First-principles data

Q: What does GGA-PBEsol give for Ti6WIr5 (space group Cmmm)?
A: The DOS near EF (about ±0.4 eV) is 0.871 states/eV per atom.

Q: What does HSE give for a neutral Cu vacancy in ZrNi4Cu (space group F-43m) (24-atom cell)?
A: The DOS near EF (about ±0.4 eV) is 0.469 states/eV per atom.

Task: estimate the MS1 result for the point defect Mn_Pt in FeSi-type PtAl (12.5% Mn).
Answer: DOS near EF (about ±0.4 eV) 0.241 states/eV per atom, spin polarization P close to the Fermi level -50.50 %, net spin magnetic moment per cell 3.756 μB and largest on-site spin moment 3.591 μB

Task: estimate the OFR2 result for tetragonal PdRh2Se4 (space group I41/amd).
Answer: DOS near EF (about ±0.4 eV) 0.544 states/eV per atom

Task: estimate the r²SCAN result for trigonal CoNi3Cu2 (space group P-3m1).
Answer: DOS near EF (about ±0.4 eV) 0.872 states/eV per atom, spin polarization P close to the Fermi level -64.82 %, Voigt–Reuss–Hill shear modulus 79.87 GPa, Hill Young's modulus EH 210.9 GPa, elastic constant C11 341.6 GPa and elastic constant C12 146.7 GPa

Task: estimate the optB88-vdW result for the point defect Sb_W in cubic W (space group Im-3m) (1 in 32).
Answer: DOS near EF (about ±0.4 eV) 0.505 states/eV per atom

Task: estimate the r²SCAN result for the point defect Au_Ag in tetragonal La2AgCu3Al4 (space group P-4m2) (1 in 4).
Answer: DOS near EF (about ±0.4 eV) 0.591 states/eV per atom

Task: estimate the HSE result for monoclinic SrNiAs2 (space group C2/c).
Answer: DOS near EF (about ±0.4 eV) 0.299 states/eV per atom

Task: estimate the r²SCAN+rVV10 result for Au substituting for Cu in Ag2CuSnSe4 (space group I-4) (1 in 4).
Answer: DOS near EF (about ±0.4 eV) 0.533 states/eV per atom

Task: estimate the HLE17 result for Fe3Co3Ni4 (space group P3m1).
Answer: DOS near EF (about ±0.4 eV) 0.888 states/eV per atom, spin polarization P close to the Fermi level -74.94 % and largest on-site spin moment 2.788 μB

Task: estimate the rMS-RPBEl result for the point defect Y_Sr (12-fold site) in orthorhombic Sr2Mg5Si3 (space group Cmm2) (1 in 6).
Answer: DOS near EF (about ±0.4 eV) 0.297 states/eV per atom

Task: estimate the MS-PBEl result for rhombohedral LaFeO3.
Answer: DOS near EF (about ±0.4 eV) 0.326 states/eV per atom, spin polarization P close to the Fermi level -35.24 % and largest on-site spin moment 3.907 μB
In the lab, LaFeO3 (orthorhombic perovskite, Pnma) shows an ordered moment of 4.4 μB (for Fe, neutron diffraction).

Task: estimate the r²SCAN result for the point defect Sc_Y in orthorhombic La3YSb4 (space group Cmmm) (1 in 4).
Answer: DOS near EF (about ±0.4 eV) 0.120 states/eV per atom

Q: What does vdW-DF2 give for AgCu2 (space group Cm)?
A: The DOS near EF (about ±0.4 eV) is 0.289 states/eV per atom.

Q: What does GGA-PBEsol give for the point defect Y_Te^× in rhombohedral CaYTeSe (space group R3m) (28-atom cell)?
A: The DOS near EF (about ±0.4 eV) is 0.497 states/eV per atom.

Q: What does HSE give for the point defect Co_Si^× (site 2 of 3) in tetragonal Ca2CoPt3Si4 (space group P-4m2) (30-atom cell) (remark: doubtful: the cells may be in different spin or electronic states, so their differences needn't come from the stated change)?
A: The DOS near EF (about ±0.4 eV) is 0.369 states/eV per atom, the spin polarization P close to the Fermi level is -3.57 %, the net spin magnetic moment per cell is 7.858 μB and the largest on-site spin moment is 2.458 μB.

Task: estimate the HISS result for the point defect V_Y^× (site 1 of 2) in monoclinic Y3Ag2Si4 (space group C2/m) (27-atom cell).
Answer: DOS near EF (about ±0.4 eV) 0.261 states/eV per atom

Task: estimate the optB88-vdW result for the point defect Pb_Mo in hexagonal TiWMo2Co12 (space group P-6m2) (1 in 6).
Answer: DOS near EF (about ±0.4 eV) 1.045 states/eV per atom

Q: What does HSE give for the point defect H_O in cubic Sc3SnO (space group Pm-3m) (1 in 8)?
A: The DOS near EF (about ±0.4 eV) is 0.668 states/eV per atom.

Q: What does vdW-DF2 give for tetragonal TaPd9Ga2 (space group P4/mmm)?
A: The DOS near EF (about ±0.4 eV) is 0.450 states/eV per atom.

Task: estimate the LDA result for the point defect As_Si in hexagonal SrCu3Si2 (space group P63/mmc) (1 in 12).
Answer: DOS near EF (about ±0.4 eV) 0.377 states/eV per atom

Task: estimate the r²SCAN+rVV10 result for In substituting for Ge (9-fold site) in Y5Ge3 (space group Fmmm) (1 in 12).
Answer: DOS near EF (about ±0.4 eV) 0.861 states/eV per atom

Q: What does r²SCAN give for the point defect Ba_Sr in tetragonal SrRuCoAs2 (space group I-4m2) (1 in 5)?
A: The DOS near EF (about ±0.4 eV) is 0.420 states/eV per atom.

Q: What does HSE give for the point defect Br_Se in a sheet of Zr2VSe6 (1 in 24) (remark: doubtful: the run may have ended in a false, metastable or unconverged electronic or spin state)?
A: The DOS near EF (about ±0.4 eV) is 0.147 states/eV per atom, the spin polarization P close to the Fermi level is 32.13 %, the net spin magnetic moment per cell is 5.64 μB and the largest on-site spin moment is 1.784 μB.